DFT results

Within r²SCAN, interstitial N at the coincidence interface of Si-terminated CoSi2(111) with Ti(0001) (most stable site, one solute atom per 0.86 nm², matched at 7:12 surface cells, rotated by 10.9°, Ti strained by -2.2% and -2.2%) (remark: an idealized interface, with no sites tried inside the Ti; the partner has distorted; the host has moments that may be an artifact; the interface was relaxed in a higher electronic state) is found to have a shortest N-Ti distance from the solute of 2.08 Å and a Voronoi volume of the N solute of 9.2 Å³.